PBEsol+SOC gives Mg4Ce2PtNi [Pm, #6] a maximum site-projected spin moment of 0.420 μB and a maximum magnitude of the site-projected orbital moment of 0.432 μB. r2SCAN+rVV10 gives the (10-10) surface of CoPtF6 [R-3, #148] (5.8-Å-thick slab) a maximum site-projected spin moment of 2.952 μB. revTPSS predicts that CrRu2Sn [R-3m] has a maximum site-projected spin moment of 2.340 μB. r2SCAN+rVV10 gives a sheet of VSnS4 [Pmn21] (2 layers) a maximum site-projected spin moment of 1.138 μB.